DFT results

Crystal  Case  Theory  Remark  Forward-switching intrinsic Ec, from the steepest gradient of the energy–polarization path [MV/cm]  Intrinsic switching field from the maximum slope of the energy path, backward [MV/cm]
Ga-doped polar orthorhombic ZrO2 (Pca2₁) with Ga on 6.25% of cation sites and charge-compensating vacancies on 1.56% of O sites  (111) film, -1% biaxial strain, Zr30Ga2O63 SQS cell, homogeneous polarization switching via Pbcm with O crossing the cation planes  DFT (PBEsol)  the same calculation in r2SCAN+rVV10 missed its lab check; the polar phase is strongly distorted; real films switch at far lower fields  14.7  12.9
polar orthorhombic Hf0.5Zr0.5O2 (space group Pca2_1) with 6.25% of the cations replaced by Ge and 6.25% by Ti  zero external stress, single Hf14Zr14Ge2Ti2O64 SQS cell, concerted ferroelectric switching by O migration across the cation layers via Pbcm  DFT-LDA  the same calculation in r2SCAN+rVV10 missed its lab check; real films switch at far lower fields  16.4  16.0
Pca2₁ ZrO2:C (1.56% anion-site substitution, 1.56% of O sites vacant for charge compensation)  mechanically free, Zr32CO62 cell, homogeneous polarization reversal along the pathway through the tetragonal polymorph  r2SCAN meta-GGA  the same calculation in r2SCAN+rVV10 missed its lab check; real films switch at far lower fields  5.9  5.9
Mg-doped polar orthorhombic Hf0.5Zr0.5O2 (Pca2₁) with Mg on 6.25% of cation sites and charge-compensating vacancies on 3.12% of O sites  (111) film, +2% biaxial strain, Hf15Zr15Mg2O62 SQS cell, homogeneous polarization switching via Pbcm with O crossing the cation planes  r2SCAN+rVV10  this method missed its lab check; real films switch at far lower fields  21.9  16.0
Sc-doped polar orthorhombic HfO2 (Pca2₁) with Sc on 12.5% of cation sites and charge-compensating vacancies on 3.12% of O sites  (001) film, +2% biaxial strain, Hf28Sc4O62 SQS cell, homogeneous polarization switching via the tetragonal phase  r2SCAN+rVV10  this method missed its lab check; the tetragonal structure is distorted; real films switch at far lower fields  28.1  10.8
polar orthorhombic HfO2 (space group Pca2_1) with 6.25% of the cations replaced by Al and 3.12% by Mo  fully relaxed, one Hf29Al2MoO64 SQS, uniform switching through the tetragonal P4_2/nmc structure  r2SCAN+rVV10  this method missed its lab check; the tetragonal structure is distorted; real films switch at far lower fields  16.7  11.4
ZrO2:Ce (Pca2₁, Ce on 12.5% of cation sites)  (111) film, 0% biaxial strain, Zr28Ce4O64 SQS cell, homogeneous polarization switching with polar and spacer layers interchanged  r2SCAN meta-GGA  the same calculation in r2SCAN+rVV10 missed its lab check; real films switch at far lower fields  6.7  5.7
polar orthorhombic (Pca21) HfO2 with La on 6.25% of the cation sites and compensating vacancies on 1.56% of the O sites, with the dopants filling adjacent cation planes in turn, normal to the polar phase's b axis  stress-free, Hf30La2O63 cell, uniform polarization reversal with the polar and spacer layers swapping roles  DFT (PBEsol)  the same calculation in r2SCAN+rVV10 missed its lab check; another path to the same state is lower; real films switch at far lower fields  17.0  13.8